Computed values

- SiO₂/Si(001) (model 2), O atom (bonded to 3 Si at 1.77 to 1.80 Å; 1.8 Å from the defect's centre; 0.1 Å into the amorphous SiO2 from the interface) at a Si dangling bond (backed by three O) (charge +1; 1.5 Å into the amorphous SiO2 from the interface) in a stack: HSE06 ΔSCF (remark: atoms' shifts narrowly missed their lab check; one small model of the interface) core-level O 1s binding-energy shift (relative to the mean line inside the amorphous SiO2 without the defect) 1.30 eV
- dissociation of SiI₂N(C(CH₃)(NCH₃))(CH₃)* into SiIN(C(CH₃)(NCH₃))(CH₃)* and I* on the Si-terminated (011) surface of MnP-type RhSi (axes b < a < c): harmonic transition-state theory on RPBE//rev-vdW-DF2 (remark: the saddle has no imaginary mode on a rigid slab) log10 of the forward rate constant in s⁻¹ (200 °C) 12.5, log10 of the forward rate constant in s⁻¹ (300 °C) 12.5, log10 of the forward rate constant in s⁻¹ (400 °C) 12.5, log10 of the backward rate constant in s⁻¹ (300 °C, per site at unit coverages) 5.9
- gaseous NiCl2(NH3), name: amminedichloronickel: ωB97M-V//ωB97X-D3(BJ) (remark: the singlet is spin-contaminated, so the true gap may differ much) electronic energy of the singlet relative to the triplet 0.48 eV
- wurtzite GaN (P63mc), Mn on Ga's site, charge -1, spin 5/2, about C3v symmetry, nucleus: Ga with 4 N at 1.91 to 1.97 Å, 3.18 Å from the atom with the most spin, mean of 3 alike: HSE06 (remark: the isotropic part lacks core polarization) isotropic ⁶⁹Ga hyperfine coupling a 7.51 MHz, axial ⁶⁹Ga hyperfine coupling b (A∥ = a + 2b) 0.59 MHz
- baddeleyite-type TiO2 with 5 Zr for Ti in 8 formula units, one quasi-random cell, stress-free: r2SCAN+rVV10 (remark: not checked against measurements; these methods wrongly put other TiO2 phases below rutile; the baddeleyite-type cell's phonons weren't tested) energy relative to the rutile phase -92.3 meV per formula unit
- β-Si3N4(0001) with 6.0 NH2 and 6.0 NH per nm², band of the N-H stretch of weakly hydrogen-bonded NH bonded to two Si (one mode per cell) at the reacting site before the step N-H* + Hf(NEtMe)4 → N-Hf(NEtMe)3* + HNEtMe, 1.5 nm² cell: rev-vdW-DF2 (remark: not checked against measurements) infrared intensity (per cell, field normal to the surface) 12 km/mol
- Li13Sn5 (P-3m1), r2SCAN structure: HSE06 + Boltzmann transport with a constant mean free path (remark: not checked against measurements) transverse orbital magnetoresistance Δρ/ρ (averaged over three axes, with field times mean free path at 100 T nm) 1.7 %, transverse orbital magnetoresistance Δρ/ρ (averaged over three axes, with field times mean free path at 1000 T nm) 59 %, longitudinal orbital magnetoresistance Δρ/ρ (averaged over three axes, with field times mean free path at 100 T nm) 1.2 %, longitudinal orbital magnetoresistance Δρ/ρ (averaged over three axes, with field times mean free path at 1000 T nm) 25 %
- MgO (Fm-3m), Ti on Mg's site, in its lowest form at each charge: DD-r2SCAN (remark: not checked against measurements) isotropic principal value of the elastic dipole (positive if it expands the crystal) (charge +2, Fermi level at the valence band top) 3.2 eV
- dehydrated amorphous SiO₂ with strained, exposed Si sites and 1.4 free OH/nm², C atom (in C5H9O2; bonded to 2 O and C) of reacted tBuCOOH (split into C5H9O2 (on Si) and H (on O)), θ = 0.69 nm⁻²: PBEsol ΔSCF on r2SCAN+rVV10 geometries (remark: not checked against measurements; one small patch, and a learned potential made the glass; the surface is metastable, as it has a lower form; other products may be lower; less sure, as electrons probably drifted into a level that the hole pulls down) core-level C 1s binding-energy shift (relative to C bonded to 2 O and C in gaseous tBuCOOH) 0.11 eV
- In-Ga-Zn oxide (amorphous, 2:1:2 metal atomic ratio), In atom (neighbours O at 2.12, 2.16, 2.18, 2.19, 2.19 and 2.51 Å; nearest metal Zn at 2.99 Å; 3.95 Å from the defect) at an O vacancy holding one H (charge 0; as H on metal; the missing O was bonded to 2 In and 1 Ga; nearest metals Ga at 1.6 Å, In at 1.8 Å, In at 3.2 Å, Ga at 3.2 Å and Zn at 3.5 Å): r2SCAN (remark: a learned potential made the glass; this form is never the stable one in HSE06) net s spin on the atom (in its PAW sphere) -0.001 electrons, net p spin on the atom (in its PAW sphere) -0.001 electrons, net d spin on the atom (in its PAW sphere) 0.000 electrons
- gaseous CH2=NH, name: methanimine: binary-encounter-Bethe (BEB) theory on Hartree-Fock orbitals with an ωB97M-V threshold (remark: not checked against measurements) electron-impact ionization rate coefficient (Maxwellian electrons, kT = 2 eV) 8.9e-17 m³/s, electron-impact ionization rate coefficient (Maxwellian electrons, kT = 3 eV) 7.9e-16 m³/s, electron-impact ionization rate coefficient (Maxwellian electrons, kT = 5 eV) 5.5e-15 m³/s, electron-impact ionization rate coefficient (Maxwellian electrons, kT = 10 eV) 3e-14 m³/s
- sublimation Ti2(C6H15NSi)2(NMe2)4(s) → Ti2(C6H15NSi)2(NMe2)4(g) (C6H15NSi has SMILES CC[Si]([N-2])(CC)CC), molecular solid, P21/c, 2 f.u. per primitive cell: rev-vdW-DF2 (remark: this method missed its lab check on differences between like compounds; probably too high, as the crystal has no thermal expansion or disorder) sublimation entropy at 298 K and 1 bar 235 J/(mol K)
- NH2 adsorbed on hydroxylated monoclinic HfO2(001), with 7.6 bridging OH per nm², coverage 0.95 per nm², intact: rev-vdW-DF2//r2SCAN+rVV10 (remark: not checked against measurements) adsorption energy (negative if bound) -1.03 eV
- gas-phase dissociative electron attachment e⁻ + SiCl3(OtBu) → SiCl2(OtBu) + Cl⁻: ωB97M-V//ωB97X-D3(BJ) (remark: not checked against measurements) thermochemical threshold energy at 0 K 1.30 eV
- N_O in amorphous In-Ga-Zn-O (In:Ga:Zn = 1:4:1), O site with O–Ga bonds of 1.83, 1.92 and 2.15 Å before defect formation, ε_F at the CBM, μ = ½E(N₂) and ½E(O₂): HISS (remark: a learned potential made the glass; not checked against measurements, and a related check on crystals missed; a single hole may be bound too weakly; one site in one model) formation energy (charge 0) 4.73 eV
- gas-phase ion-pair formation e⁻ + BaMe → Ba⁺ + CH3⁻ + e⁻: CCSD(T)//ωB97X-D3(BJ) (remark: not checked against measurements) thermochemical threshold energy at 0 K 6.83 eV